Within HISS + transition-state theory with r²SCAN prefactors, interstitial H in amorphous In-Mg oxide (In:Mg = 5:1) (145-atom sample no. 4) (remark: a learned potential made the glass; the activation energy is too high, to judge by measurements on In-Ga-Zn oxides) is found to have an Arrhenius Ea of defect diffusivity D, charge +1, 100–400 °C of 1.09 eV and a log10 D0 (cm²/s), q = +1, 100–400 °C of -1.1.

Within HSE06 (relaxed in HSE06) + transition-state theory with r²SCAN prefactors, H_i in a-In-Sn-O (In:Sn = 9:1) (153-atom model no. 2) (remark: a learned potential made the glass; the activation energy is too high, to judge by measurements on In-Ga-Zn oxides) is found to have an Arrhenius Ea of defect diffusivity D, charge +1, 100–400 °C of 1.06 eV and a log10 D0 (cm²/s), q = +1, 100–400 °C of -1.6.

H_i in a-In-Hf-O (In:Hf = 5:1) (155-atom model no. 4) was studied in HSE06 (relaxed in HSE06) + transition-state theory with r²SCAN prefactors (remark: a learned potential made the glass; the activation energy is too high, to judge by measurements on In-Ga-Zn oxides), where its Arrhenius Ea of defect diffusivity D, charge +1, 100–400 °C equals 1.30 eV and its log10 D0 (cm²/s), q = +1, 100–400 °C equals -1.0.